Computed values

* In on W's site in amorphous WSi2, mean over sites: r2SCAN (remark: not checked against measurements; a learned potential made the glass; sites were chosen for an easy hop of the host's atom) barrier to jump into a neighbouring W vacancy 0.95 eV
* ordered Hf0.5Zr0.5O2 in Pc, No. 7, lanthanum–tungsten complex (La_Hf–W_Hf), polar orthorhombic phase, Hf and Zr in alternate (001) planes, charge -2, spin 3/2, about C1 symmetry, nucleus: W with 6 O at 2.07 to 2.19 Å, part of the defect and with the most spin: HSE06 atomic spin population (Voronoi partitioning) 2.195 electrons, local s-channel spin population (PAW-sphere projection) 0.125 electrons, Np↑ − Np↓ in the atom's PAW sphere 0.005 electrons, d-projected spin magnetization within the atom's PAW sphere 2.036 electrons, f-orbital spin population in the atom's PAW sphere 0.002 electrons
* polar orthorhombic hafnium dioxide in Pca21, No. 29, carbon–yttrium complex (C_O–Y_Hf), charge 0, spin 1/2, on the O site with 4 Hf at a mean 2.18 Å, about C1 symmetry, nucleus: O with 1 C at 1.44 Å and 4 Hf at 2.16 to 2.74 Å, 1.44 Å from the atom with the most spin: DD-PBE0 on HSE06 geometries (remark: the electron may be partly the host's own) a_iso(¹⁷O) -10.5 MHz, axial component of the ¹⁷O hyperfine tensor, (A∥ − A_iso)/2 -18.0 MHz, ¹⁷O NQCC -7.75 MHz, atomic spin population (Voronoi partitioning) 0.102 electrons
* amorphous In-Ga-Zn oxide (In:Ga:Zn = 1:3:6), Zn atom (bonded to 4 O; 2.75 Å from the defect) at an O vacancy (charge +2; the missing O was bonded to 1 Ga and 3 Zn; nearest metals Ga at 2.0 Å, Zn at 2.1 Å, Zn at 2.7 Å, Zn at 2.8 Å and Ga at 3.4 Å): LAK on r2SCAN geometries (remark: such values missed their lab check; a learned potential made the glass) ⁶⁷Zn NQCC (C_Q) 41.5 MHz
* 4H-SiC in P63mc, Sc on Si's site next to Sc on Si's site, 4H polytype, charge -1, spin 1/2, on the quasi-cubic site of Si and the quasi-cubic site of Si, about C1 symmetry: HSE06 combined contribution of all carbon atoms to the net spin magnetisation 0.86 electrons, combined contribution of all scandium atoms to the net spin magnetisation 0.12 electrons, combined contribution of all silicon atoms to the net spin magnetisation 0.02 electrons
* OCH3-functionalized α-cristobalite SiO2(101) (4.9 groups/nm²), surface O atom (bonded to Si, and to Al of the adsorbate; 1.3 Å below the adsorbate-free surface's top heavy atom) beside reacted AlMe2Cl (split into CH3AlCl (on O) and C2H6 (with CH3 from the slab, with no bond to the surface)), adsorbate coverage of 0.61 per nm²: r2SCAN ΔSCF on r2SCAN+rVV10 geometries (remark: its lab check passed, but had no case like this; other products may be lower) EB(O 1s) (adsorbate-free surface E_vac = 0, calibrated to one experimental line) 535.72 eV, O 1s binding energy shift relative to the substrate peak -1.14 eV, initial-state part of BE(O 1s) − BE(substrate O 1s) -1.03 eV, screening component of the substrate-referenced oxygen 1s binding-energy shift -0.11 eV
* gallium(III) nitride, boron–nitrogen complex (B_Ga–N_i), charge +2, Cs symmetry, local vibrational mode: the 8th highest of 11, mostly of atoms other than the defect's N and B, in a phonon gap: r2SCAN (remark: its lab check passed, but had no case like this) ν_harm 488 cm^-1, harmonic frequency ω with nitrogen-15 substituted for the defect's nitrogen-14 atom 487 cm^-1
* a free-standing (100) film of 6 cation layers cut from β (C2/m) Ga2O3, indexed on a 12.2 × 3.0 × 5.8 Å cell, 2×1 cell, bare, doped with 2 Zn for Ga and 1 O vacancy per 35 Å² cell, dopants in the outermost cation layer: PBEsol on r2SCAN+rVV10 geometries (remark: the same calculation in r2SCAN+rVV10 missed its lab check) zinc segregation energy relative to the mid-slab position, negative values favorable -0.403 eV per Zn
* 2H-MoTe2 (P63/mmc) with Br on 1.56% of the Te sites (4.1×10²⁰ cm⁻³), bulk layered crystal, periodic array of neutral dopants, at the undoped r2SCAN+rVV10 lattice, site symmetry 3m: r2SCAN+rVV10 (remark: not checked against measurements; another form is close in energy, and other methods may prefer it) average Br nearest-neighbor distance 2.622 Å, displacement Δr of Br relative to the host lattice site 0.14 Å, average distance from the original host atom to its nearest neighbors before substitution 2.722 Å
* reaction Cu(cod)* → Cu(cyclo[CCH2CH2CHCHCH2CH2CH])* + H* on Al/Cu-terminated θ-CuAl2(101), cod: 1,5-cyclooctadiene: r2SCAN+rVV10//rev-vdW-DF2 (remark: this method puts whole depositions too far uphill) energy of reaction with all species adsorbed separately -0.12 eV
* a-Si3N4 with 4.3 NH2/nm² and 4.3 NH/nm², etch step (*N)3SiF + HF(g) → (*N)2SiF2 + *NH (HF breaking the Si-N back bond), at the Si atom initially bonded to one F (1.61 Å) and three N (1.74, 1.74, 1.75 Å), 1.75 Å bond cleaved, 1.16 nm² surface cell: RPBE//r2SCAN+rVV10 (remark: r2SCAN+rVV10 missed its lab check on barriers; a proton is already shared or passed in the adsorbed state; its edge-sharing tetrahedra may be unusually reactive; one patch of a glass that a learned potential made; one site of one small amorphous model; the surface is metastable, as it has a lower form) activation barrier relative to the adsorbed reactants 2.08 eV
* In-Ga-O in the amorphous phase (In:Ga at. ratio 2:1), O atom (bonded to 1 In and 2 Ga; 3.87 Å from the defect) at interstitial H (charge +1; as a hydroxyl; nearest metals In at 2.4 Å, In at 2.4 Å, In at 3.0 Å, Ga at 3.1 Å and Ga at 3.1 Å): HSE06 on r2SCAN geometries (remark: such values missed their lab check; a learned potential made the glass) C_Q(¹⁷O) 3.17 MHz
* the reaction CHCCHCCHC* → CHCCHCCH* + C* on Rh(100): RPBE//rev-vdW-DF2 (remark: the barrier may be too low, as DFT didn't follow the whole path) forward barrier Ea,fwd, referenced to the adsorbed reactant 1.03 eV
* amorphous In-Ga-Zn oxide (In:Ga:Zn = 1:4:1), Zn atom (bonded to 4 O; 2.98 Å from the defect) at interstitial H (charge -1; as a hydroxyl; nearest metals Ga at 2.4 Å, Zn at 2.5 Å, Ga at 2.8 Å, In at 2.8 Å and Zn at 3.0 Å): HSE06 on r2SCAN geometries (remark: such values missed their lab check; a learned potential made the glass; metals trap two of the electrons, and in HSE06 such forms are almost never as stable as charge +1) ⁶⁷Zn NQCC (C_Q) -30.9 MHz
* oxygen interstitial (O_i) in a-InGaZnO4 quenched at a rate of 3 K/ps, mean of the values at the individual sites: HISS + transition-state theory with r2SCAN prefactors (remark: a learned potential made the glass; not checked against measurements; it may sooner change its charge at some sites; a lower hop is often missed) lg of the lowest-barrier migration-hop rate of the surplus oxide ion in s⁻¹, charge -2, at 100 °C 2.2, lg of the lowest-barrier migration-hop rate of the surplus oxide ion in s⁻¹, charge -2, at 250 °C 5.2, lg of the lowest-barrier migration-hop rate of the surplus oxide ion in s⁻¹, charge -2, at 400 °C 6.9
* Li-Ta co-doped wurtzite GaN with 4.17% Li and 4.17% Ta on the cation sites, 0 GPa, Ga44Li2Ta2N48 quasirandom supercell, single configuration: r2SCAN+rVV10 (remark: this method missed its lab check) high-frequency dielectric constant perpendicular to the c axis 5.50, high-frequency relative permittivity ε∞ along c 5.71